Simulation summary

formula	space group	case	measured	theory	remark	result
YB12	Fm-3m	(331) surface	YB12 (Fm-3m): work function = 4.59 eV (298 K)	DFT-r2SCAN	-	work function 3.90 eV
PtC$_{8}$S$_{4}$F$_{12}$	P2$_{1}$/c	(011) face	-	r2SCAN+D4	-	surface energy 0.07 J/m²
Cu2MgSiSe3S	Pmn21	-	-	r2SCAN+rVV10	-	volume 20.8 Å³ per atom
AlZn$_{2}$Ag$_{2}$	C2/c	(112) face	-	DFT-r2SCAN	on (112), next to Al and Zn	barrier to splitting gaseous H2 in r2SCAN 1.04 eV; transition-state energy for splitting H2 in r2SCAN 1.04 eV; energy of H2's fragments side by side in r2SCAN 0.49 eV
V$_{2}$TiO$_{4}$	P-1	element: Li	-	r2SCAN+U	-	mean binding energy of Li in the voids 1.72 eV; mean voltage on filling with Li 1.72 V; swelling on filling with Li 2.2 %; energy above rivals once filled with Li 11 meV per atom
CaNbF6	R-3m	-	-	DFT-r2SCAN	the magnetic order is undecided	largest atomic moment 0.49 μB; magnetisation 0.08 T; lead of parallel spins over the best other order 0.0 meV per magnetic atom
In$_{2}$Ca$_{4}$N	I4$_{1}$/amd	(001) face	-	DFT-r2SCAN	-	surface energy 0.85 J/m²
Zr2GeTe	R3m	-	-	r2SCAN+rVV10	-	elongation of the equilibrium shape 1; flatness of the equilibrium shape 1.127; share of the equilibrium shape on its main form of face 64 %; mean surface energy of the equilibrium shape 1.23 J/m²; formation energy of a 5 nm particle -0.754 eV per atom; sphericity of the equilibrium shape 0.88
WCaO$_{4}$	I4$_{1}$/a	-	-	r2SCAN (on a learned potential's structures, which DFT didn't relax again where its forces were small, with any size correction from that potential's own relaxations)	-	migration barrier for interstitial H in all three directions 0.531 eV
PbCu2HgSeS3	Cm	(021) surface	-	DFT-r2SCAN	-	surface energy 0.30 J/m²
Ag2CdGeS4	Pmn21	-	-	DFT-HSE06	-	complexity factor of the holes in HSE06 1.4; hole mass in HSE06, in the lightest direction 0.42 mₑ; hole mass in HSE06, in the heaviest direction 2.09 mₑ; least vertical distance from the holes' band to the next, near its edge, in HSE06 0.05 eV; assured complexity factor of the holes in HSE06 1.4; assured density-of-states mass of the holes in HSE06 1.12 mₑ
InSbSe	C2/m	-	-	r2SCAN+rVV10	-	density 5.61 g/cm³; energy above competing phases 42 meV/atom; cohesive energy 3.13 eV/atom
AlYO$_{3}$	P6$_{3}$cm	-	-	DFT-HSE06	-	magnetic moment 0.00 μB per atom
TaRaS$_{3}$	P6$_{3}$/mmc	-	-	r2SCAN+rVV10	-	density 6.94 g/cm³; energy above competing phases -51 meV/atom; cohesive energy 5.62 eV/atom; states at Fermi level 0.25 per eV per atom
YIrAl	Pnma	(210) surface	-	DFT-r2SCAN	-	work function 3.70 eV
WBa$_{2}$O$_{3}$F$_{4}$	Cc	-	-	r2SCAN+rVV10	-	density 6.27 g/cm³; energy above competing phases -34 meV/atom; cohesive energy 5.99 eV/atom